DFT-PBE run on CdHgZnS3 [P3m1], substitutional Ag impurity at the Cd site (site 2 of 2), with 25% silver (remark: doubtful) finished: net magnetic moment of the simulation cell (spin only) = 0.153 μB, largest local magnetic moment (spin contribution) = 0.033 μB
vdW-DF-cx run on LaYO3 [P3m1], substitutional Pb impurity at the Y site, 1 of 6 replaced finished: net magnetic moment of the simulation cell (spin only) = 1 μB, largest local magnetic moment (spin contribution) = 0.219 μB
DFT-r2SCAN run on In3AlO6 [R3], neutral missing In atom (site 3 of 3), 40-atom host supercell finished: net magnetic moment of the simulation cell (spin only) = 3 μB, largest local magnetic moment (spin contribution) = 0.336 μB
rSCAN run on Ga3AlAs4 [P3m1], neutral missing As atom (site 4 of 4), 32-atom host supercell (remark: doubtful: the moment doesn't fit the electron count, so bands are partly filled on this k-mesh) finished: net magnetic moment of the simulation cell (spin only) = 0.543 μB, largest local magnetic moment (spin contribution) = 0.071 μB
PW91 run on byströmite (MgSb2O6), neutral missing Mg atom, 36-atom host supercell (remark: doubtful: the moment doesn't fit the electron count, so bands are partly filled on this k-mesh) finished: net magnetic moment of the simulation cell (spin only) = 1.144 μB, largest local magnetic moment (spin contribution) = 0.449 μB
PBE+D3(BJ) run on K2NaInP2 [C2/c], substitutional Mg impurity at the In site, 1 of 4 replaced (remark: doubtful: the moment doesn't fit the electron count, so bands are partly filled on this k-mesh) finished: net magnetic moment of the simulation cell (spin only) = 0.653 μB, largest local magnetic moment (spin contribution) = 0.056 μB
r²SCAN+rVV10 run on LiAlO2 [P41212], neutral Al vacancy, 32-atom cell finished: net magnetic moment of the simulation cell (spin only) = 3 μB, largest local magnetic moment (spin contribution) = 0.572 μB
DFT-r2SCAN run on Y2ScAlO6 [R-3], neutral missing Al atom, 40-atom host supercell finished: net magnetic moment of the simulation cell (spin only) = 2.999 μB, largest local magnetic moment (spin contribution) = 0.315 μB